Simulation summary

At the HISS level, a (112̄0) slab of Sc₂InSe (R3̄m, No. 166) (5.4 Å film) shows a calculated VBM–CBM gap of 0.00 eV. According to r2SCAN, Mn2Fe4MgZnN2 (I4/mmm) has a calculated VBM–CBM gap of 0.00 eV. According to r2SCAN, the (111) surface of YGa3 (Pm-3m) (9.7 Å film) has a calculated VBM–CBM gap of 0.00 eV. According to sX-LDA, a (010) slab of KSnH (P2₁/m, No. 11) (11.4 Å film) has a calculated VBM–CBM gap of 0.41 eV. According to HISS, a (110) slab of TiRh₄Al₅ (P4/mmm, No. 123) (6.3 Å film) has a calculated VBM–CBM gap of 0.00 eV. According to r2SCAN, a (110) thin film of La₂AuCu (about 8 Å thick (on the ordered crystal's own axes), with Hg for the outermost Au) has a calculated VBM–CBM gap of 0.00 eV. At the r²SCAN+rVV10 level, V₃WCr (C2/m, No. 12) shows a calculated VBM–CBM gap of 0.00 eV. At the HSE06 level, a (110) slab of Cu₇Al₃ (C2/m, No. 12) (7.1 Å film) shows a calculated VBM–CBM gap of 0.00 eV. According to HSE06, Nb4InC2P (P-6m2) has a calculated VBM–CBM gap of 0.00 eV. According to r²SCAN0, InGa2BP4 (Amm2) has a calculated VBM–CBM gap of 1.92 eV. At the HSE06 level, a (100) slab of BaSr₃Sb₂O (I4mm, No. 107) (5.0 Å film) shows a calculated VBM–CBM gap of 1.14 eV. At the HISS level, Ag₃Hg₂In₃Te₆Se₂ (P1, No. 1) shows a calculated VBM–CBM gap of 0.96 eV. According to AM05, ZrTiGe₄ (F222, No. 22) has a calculated VBM–CBM gap of 0.00 eV. According to PBEsol, the (11-20) surface of Y2Ni2Te (P-6m2) (6.0 Å film) has a calculated VBM–CBM gap of 0.00 eV. At the N12-SX level, SnGeC2 (P-4m2) shows a calculated VBM–CBM gap of 2.17 eV. According to HISS+SOC, a 2D sheet of Pt₄S₃Se₃Te₂ (Cm, No. 8) (1 layer) has a calculated VBM–CBM gap of 0.46 eV. At the HISS level, a (010) slab of MgCd₄Se₂Te₃ (Cm, No. 8) (8.9 Å film) shows a calculated VBM–CBM gap of 2.71 eV. According to r²SCAN+D3(BJ), LuInI₆ (C2, No. 5) has a calculated VBM–CBM gap of 1.89 eV. At the PBEsol level, barite-type BaCrO₄ shows a calculated VBM–CBM gap of 2.88 eV. Experimentally, it has a band gap of 2.6 eV. According to HISS, a (100) slab of LaNiRuGe₂ (I4̄m2, No. 119) (6.1 Å film) has a calculated VBM–CBM gap of 0.00 eV. According to HSE03, a (100) slab of Rb₄OBr₂ (I4/mmm, No. 139) (8.1 Å film) has a calculated VBM–CBM gap of 1.24 eV. According to LDA, a (001) slab of Zr₂CuSi₄ (Cmcm, No. 63) (5.5 Å film) has a calculated VBM–CBM gap of 0.00 eV. At the HSEsol level, a (101) thin film of ZrRh₅Al₄ (about 9 Å thick (on the ordered crystal's own axes)) shows a calculated VBM–CBM gap of 0.00 eV. According to HISS, a (112̄0) thin film of La₃ZnN (about 11 Å thick (on the ordered crystal's own axes), with Lu for the outermost La) has a calculated VBM–CBM gap of 0.00 eV. At the PBEsol+SOC level, TiMnIrSn (F-43m) shows a calculated VBM–CBM gap of 0.15 eV. According to HSE06, a (110) slab of Rh₄CoGa₅ (P4/mmm, No. 123) (8.4 Å film) has a calculated VBM–CBM gap of 0.00 eV. At the r2SCAN level, Ba2MgH6 (Fm-3m) shows a calculated VBM–CBM gap of 2.94 eV. At the HSE06 level, Mg₂Y₃Au₂AgIn (Amm2, No. 38) shows a calculated VBM–CBM gap of 0.00 eV. At the HSE03 level, BaPt₂Sb₂ (C2/m, No. 12) shows a calculated VBM–CBM gap of 0.00 eV. In experiments on BaPt2Sb2 (C2/m), the band gap is 0 eV (monoclinic variant of CaBe2Ge2 type, a metal, no gap). According to HSE06, MgAuO₂ (Cmmm, No. 65) (remark: doubtful) has a calculated VBM–CBM gap of 0.35 eV. At the HSE06 level, InAl₂AsSb₂ (Cm, No. 8) shows a calculated VBM–CBM gap of 0.41 eV. At the r²SCAN+D3(BJ) level, Mg₆PtGa₂ (P6̄2m, No. 189) shows a calculated VBM–CBM gap of 0.00 eV.